Calculated properties

| crystal | symmetry | system | method | net magnetization [Bohr magnetons per atom] |
|---|---|---|---|---|
| B2 NiMn | Pm-3m | +4.5% uniaxial strain along [001] | r²SCAN | 2.35 |
| Ag1 Ba1 Cu1 S4 V1 | C2, no. 5 | - | LDA | 0.13 |